compound & symmetry & method & result \\
\hline
InSmTe$_{2}$ & R$\bar{3}$m, no. 166 & rMS-RPBEl & density of states N(E) averaged over approximately E$_{F}$ ± 0.2 eV 1.531 states/eV per atom; mean Fermi speed 1.386 10⁵ m/s; spin polarization ratio near the Fermi energy 71.02 %; max. atomic spin moment m$_{s}$ 5.381 Bohr magnetons \\
InAg$_{2}$ZnLa$_{4}$ & R$\bar{3}$m, no. 166 & optB88-vdW & density of states N(E) averaged over approximately E$_{F}$ ± 0.2 eV 1.117 states/eV per atom \\
SnAgAu$_{2}$ & R3m, no. 160 & hybrid DFT (HSE06) & density of states N(E) averaged over approximately E$_{F}$ ± 0.2 eV 0.261 states/eV per atom \\
PtLaGeSi & Cmcm, no. 63 & DFT (PBEsol) & density of states N(E) averaged over approximately E$_{F}$ ± 0.2 eV 0.344 states/eV per atom; modulus of rigidity (Hill average) 56.96 GPa; Young's modulus (Voigt–Reuss–Hill average) 147.2 GPa; Poisson's ratio from the Hill-averaged bulk and shear moduli 0.292; longitudinal sound velocity v$_{l}$ (polycrystalline) 4.620 km/s; shear sound speed (polycrystalline) 2.504 km/s \\